{"compound": "intermetallic CrCoSn2", "space_group": "P2/m", "method": "MACE-MPA-0 (machine-learned potential)", "wavenumber of the lowest-lying optical phonon at the Brillouin zone centre (negative if imaginary) [cm^-1]": 38.90}
{"compound": "fluorite-type nickel disilicide", "method": "SevenNet-0 (machine-learned potential)", "wavenumber of the lowest-lying optical phonon at the Brillouin zone centre (negative if imaginary) [cm^-1]": 210.3}